Simulation summary

* bare TiN(100) surface, reaction [CH3O3S]* + Ru(tmm)(CO)3 → [CH3O3S]Ru(tmm)(CO)2* + CO (Ru(tmm)(CO)3 = tricarbonyl(trimethylenemethane)ruthenium) at a full inhibitor layer of methanesulfonic acid (bound by MeSO3H → CH3SO3* + ½ H2; 5.6 per nm²), 1.78 nm² of surface per supercell: rev-vdW-DF2//r²SCAN+rVV10 (remark: not checked against measurements; its electronic state is in doubt) ΔE‡ (from the adsorbed state) 1.88 eV
* chlorinated monoclinic HfO2(-111) surface with 2.3 terminal and 6.9 bridging Cl atoms per nm², reaction Cl* + Hf(NEtMe)4 → NEtMe* + HfCl(NEtMe)3 (Hf(NEtMe)4 = tetrakis(ethylmethylamido)hafnium), 1.31 nm² of surface per supercell: optB88-vdW//r²SCAN+rVV10 (remark: r2SCAN+rVV10 missed its lab check on barriers; includes the strain of a crowded layer) ΔE‡ (from the adsorbed state) 1.45 eV, transition-state level, with the zero of energy at the separated reactants 0.40 eV
* pristine Ru(0001), reaction RuO4 → RuO4* (between the inhibitors) at a full inhibitor layer of butanoic acid (bound by nPrCOOH → C4H7O2* + ½ H2; 6.3 per nm²), 1.57 nm² of surface per supercell: rev-vdW-DF2//r²SCAN+rVV10 (remark: not checked against measurements; the adsorbed precursor is ionized, so this holds only at about one per cell; the inhibitors move aside, over an unknown barrier; the top may be a constrained point on the way into the layer) ΔE‡ (from the adsorbed state) 2.63 eV
* amorphous Si3N4 with 4.3×10¹⁴ cm⁻² NH2 and 4.3×10¹⁴ cm⁻² NH, reaction N-H* + NiCp2 → N-Ni(C5H5)* + CpH (NiCp2 = bis(cyclopentadienyl)nickel), 1.16 nm² of surface per supercell: rev-vdW-DF2//r²SCAN+rVV10 (remark: r2SCAN+rVV10 missed its lab check on barriers; a lower path may exist; a spin crossing wasn't calculated; its edge-sharing tetrahedra may be unusually reactive; one patch of a glass that a learned potential made; the slab has a lower form) ΔE‡ (from the adsorbed state) 1.14 eV, transition-state level, with the zero of energy at the separated reactants 0.52 eV
* model native oxide of W: a-WO3, 4.1 OH nm⁻², reaction C4H10O3P* + H2O → BuPO3H2 + OH* at a full inhibitor layer of butylphosphonic acid (bound by BuPO3H2 + OH* → PC4H10O3* + H2O; 1.4 per nm²), 1.46 nm² of surface per supercell: r²SCAN+rVV10 (remark: this method missed its lab check on layers' densities and losses; an approximate top, which may be no true saddle; an unconfirmed saddle; one patch of a glass that a learned potential made) ΔE‡ (from the adsorbed state) 1.86 eV, transition-state level, with the zero of energy at the separated reactants 1.21 eV
* OH/H-terminated Si(100)-(2×1) (one of each per dimer, all OH on the same side of the dimer row), reaction O-H* + RuCp2 → O-Ru(C5H5)* + CpH (RuCp2 = bis(cyclopentadienyl)ruthenium), 1.18 nm² of surface per supercell: r²SCAN+rVV10 (remark: this method missed its lab check on barriers) ΔE‡ (from the adsorbed state) 2.21 eV, transition-state level, with the zero of energy at the separated reactants 1.34 eV
* bare TaN(100) (cubic, distorted), reaction HfCl4 → HfCl3* + Cl* at a full inhibitor layer of pyridine (bound by pyridine → C5H4N* + ½ H2; 5.2 per nm²), 1.54 nm² of surface per supercell: r²SCAN+rVV10 (remark: not checked against measurements; from a constrained structure, not a true saddle; its electronic state is in doubt; the ideal slab's distortion is peculiar to this cell; the reference layer relaxed to a lower form; the top may be a constrained point on the way into the layer) ΔE‡ (from the adsorbed state) 2.23 eV
* methylated a-SiO2 representing SiOCH, with surface densities of 2.8 nm⁻² for Si-CH3 and 1.4 nm⁻² for OH, reaction C4H7O2* + H2 → nPrCOOH + H* at a full inhibitor layer of butanoic acid (bound by nPrCOOH + OH* → C4H7O2* + H2O; 0.7 per nm²), 1.45 nm² of surface per supercell: optB88-vdW//r²SCAN+rVV10 (remark: r2SCAN+rVV10 missed its lab check on layers' densities and losses; one patch of a glass that a learned potential made; the slab may have a lower form) ΔE‡ (from the adsorbed state) 1.59 eV, transition-state level, with the zero of energy at the separated reactants 1.43 eV, ΔE, separated reactants → adsorbed products 0.51 eV, overall energy change of reaction from isolated reactants to isolated products 1.29 eV, desorption energy E_des of the gas-phase product 0.78 eV
* Si0.5Ge0.5(100)-(2×1) with the dangling bond of each dimer atom saturated by one H, reaction Si-H* + Hf(NEtMe)4 → Si-NEtMe* + HfH(NEtMe)3 (Hf(NEtMe)4 = tetrakis(ethylmethylamido)hafnium), 1.22 nm² of surface per supercell: optB88-vdW//r²SCAN+rVV10 (remark: r2SCAN+rVV10 missed its lab check on barriers; a lower path may exist; crowded by its periodic images; one random arrangement of the alloy) ΔE‡ (from the adsorbed state) 0.86 eV, transition-state level, with the zero of energy at the separated reactants -0.24 eV
* pristine Mo(110), reaction Ru(cymene)(chd) → Ru(cymene)* + chd* (Ru(cymene)(chd) = (1,3-cyclohexadiene)(p-cymene)ruthenium), 1.12 nm² of surface per supercell: optB88-vdW//r²SCAN+rVV10 (remark: r2SCAN+rVV10 missed its lab check on barriers; a higher saddle may lie on the way; crowded by its periodic images; the adsorbed molecule has a nearly broken bond) ΔE‡ (from the adsorbed state) 2.16 eV